Simulation summary

* hexagonal Bi2Ge3O9 [P6_3/m]: r²SCAN formation enthalpy -1.65 eV/atom
* orthorhombic Y2Co2Ga [Immm]: r²SCAN formation enthalpy -0.32 eV/atom